First-principles data

According to DFT (PBEsol), MgCdHg3O5 (space group Cm) (remark: doubtful: the cell and its end members may not have kept one structure) has an energy of mixing from MgCd4O5 and MgHg4O5 in the I4/m structure of 4.472 meV/atom.